When a near-interface Ga vacancy, HfO$_2$ on (110) GaAs (7.1 Å into the GaAs from interface 2, the lower (110) face of GaAs against HfO2, at a site bonded to 4 As) is calculated with hybrid DFT (HSE06) (remark: one site in one model), the integrated spin density in charge state -2 is 1 μB, the d$_{min}$(As–As) across the vacancy, q = -2 is 3.45 angstrom and the largest local magnetic moment by Hirshfeld analysis, on As, charge state -2 is 0.45 μB.

We ran hybrid DFT (HSE06) on Si on Al's site next to interstitial H in theta-Al2O3 (space group C2/m) (charge +1, spin 1/2, on the Al site with 4 O at a mean 1.77 Å, about C1 symmetry, nucleus: Si with 4 O at 1.66 to 1.70 Å, part of the defect, 1.92 Å from the atom with the most spin) (remark: this charge is never the stable one; the isotropic part lacks core polarization) and found that its ²⁹Si isotropic hf coupling (A$_{xx}$ + A$_{yy}$ + A$_{zz}$)/3 is -24.4 MHz and its anisotropic ²⁹Si hyperfine constant b (A∥ = a + 2b) is -10.3 MHz.

We ran DFT (r2SCAN) on BaTiO$_3$ (barium titanium oxide) (space group #99) (tetragonal perovskite structure, in shear on (010) along [101], other stresses relaxed) (remark: in r2SCAN the structure is unstable, or nearly so, even before it's strained; the structure may change to another form before the highest stress; past the peak, where the crystal may have given way) and found that its bond distance r_Ti–O (bond with the largest elongation, shear strain 36.8%) is 4.268 angstrom.

When the Se$_\text{O}$ defect in beta-gallia (threefold (two octahedral Ga neighbors) O site, charge +2, Se relaxed off the site) is calculated with hybrid DFT (HSE06), the Se–Ga distance for the 3rd nearest Ga atom among the neighbors of Se and of its initial site is 2.69 angstrom and the radial force constant for the 3rd shortest Se–Ga contact (counting Ga atoms neighbouring Se or its unrelaxed site) is 2.6 eV/Å².

We ran r2SCAN+rVV10//rev-vdW-DF2 on CH$_3$OH* → CH$_3$* + OH* on the Ru(0001) surface with 1.3 PhEt nm⁻² preadsorbed (1.59 nm² cell, PhEt: ethylbenzene) (remark: the same calculation in rev-vdW-DF2 missed its lab check on clean surfaces' barriers; only an estimate, as no saddle converged) and found that its barrier height from the adsorbed reactant to the transition state is 1.07 eV, its reverse activation barrier from the separately adsorbed products is 2.03 eV and its saddle-point energy with respect to the gaseous reactant is 0.30 eV.

We ran DFT (r2SCAN) on an ordered substitutional alloy with Te occupying 1/16 of the Cu sites in Cu (copper) (space group #225) (neutral Cu15Te cell of symmetry Im-3m, in tension along [110], other stresses relaxed) (remark: not checked against measurements; earlier instabilities weren't tested) and found that its ideal tensile strength σ$_{ideal}$ at the first Cauchy stress maximum is 3.65 GPa, its engineering strain corresponding to the ideal tensile strength is 7.5 % and its relative change in ideal tensile strength (ITS) compared with the undoped material is -32.8 %.

When an H atom (neighbours Ga at 1.53 Å (which has 3 O), Zn at 2.08 Å (3 O); nearest O at 2.12 and 2.71 Å) at an O vacancy with one H 3.9 Å away (charge 0; as H on metal; the missing O was bonded to 1 In, 2 Ga and 1 Zn; the metals nearest to the vacant site are In at 2.0 Å, Zn at 2.3 Å, Zn at 2.4 Å, In at 2.6 Å and Zn at 3.5 Å) in amorphous InGaZnO4 of low density (5.24 g/cm³) is calculated with LAK on r2SCAN geometries (remark: not checked against measurements; a learned potential made the glass; it may ionize in a larger cell; this form is never the stable one in HSE06), the isotropic hyperfine coupling a$_{iso}$(¹H) is 10 MHz, the smallest-magnitude principal value of the ¹H hyperfine tensor is 8.4 MHz, the intermediate-magnitude principal value of the ¹H hyperfine tensor is 9.2 MHz and the strongest principal hyperfine coupling to the hydrogen-1 nucleus is 12.4 MHz.

We ran DFT (LDA) on polar orthorhombic (Pca21) Hf0.5Zr0.5O2 with Al on 9.38% of the cation sites and V on 9.38% of the cation sites (stress-free, one quasi-random Hf13Zr13Al3V3O64 cell) (remark: linear only in small fields) and found that its mean static dielectric constant at fixed strain is 32.1, its clamped static relative permittivity along a (long axis) is 30.0, its ε$_{22}$(0), electronic plus ionic, at fixed strain is 30.5 and its polar-axis (c) static dielectric constant, strain-clamped is 35.8.

We ran r2SCAN ΔSCF on an O atom (of a hydroxyl; neighbours In at 2.20 Å (which has 5 O), In at 2.32 Å (6 O), In at 2.41 Å (6 O); H at 1.027 Å; 1.03 Å from the defect) at an O vacancy holding two H (charge +2; as one H on metal and a hydroxyl; the missing O was bonded to 2 In and 2 Zn; nearest metals Zn at 2.2 Å, In at 2.2 Å, Zn at 2.3 Å, In at 2.6 Å and In at 2.9 Å) in amorphous In-Zn oxide (In:Zn = 2:1) (remark: a learned potential made the glass; includes a lasting rearrangement of the glass; without the cell's charged background, about 0.2 eV higher per unit of positive charge) and found that its O 1s core-level shift (CLS) from the mean O binding energy in the pristine film is 1.15 eV.

We ran r2SCAN+rVV10 on the band of the antisymmetric C-H stretch of CH2 bonded to two C (2 modes per cell) at the reacting site after the step Ru(EtCp)2 → C14H17Ru* + H* (Ru(EtCp)2 dissociates at a C-H bond of an ethyl's CH3) on bare Ir(111) surface (1.0 nm² cell) (remark: the product may have lower forms) and found that its average bond length for the stretching mode is 1.099 angstrom and its Cartesian interatomic force constant along the bond is 28.1 eV/Å².

When the reaction Ni(Me-amd)2(g) + 11 AlH(CH3)2(g) → NiAl3(s) + 2 Al(Me-amd)(CH3)2(g) + 6 Al(CH3)3(g) + 11/2 H2(g) (Me-amd: N,N'-dimethylacetamidinate) is calculated with optB88-vdW//rev-vdW-DF2 (remark: this method missed its lab check, putting depositions too far uphill), the ΔE$_{el}$ for the reaction is -10.13 eV, the thermodynamic driving force as ΔG of reaction at 200 °C, each gas at 1 bar is -9.49 eV, the thermodynamic driving force as ΔG of reaction at 300 °C, each gas at 1 bar is -9.42 eV and the thermodynamic driving force as ΔG of reaction at 400 °C, each gas at 1 bar is -9.35 eV.

We ran RPBE ΔSCF on r2SCAN+rVV10 geometries on an N atom (bonded to 2 C and Hf, and to Mo of the surface; one of 3 alike) of intact adsorbed Hf(NEtMe)4 on pristine Mo(110) (coverage 0.65 per nm²) (remark: not checked against measurements) and found that its core-level N 1s binding-energy shift (relative to N bonded to 2 C and Hf in gaseous Hf(NEtMe)4, after adding the adsorbate-free surface's work function) is 0.42 eV.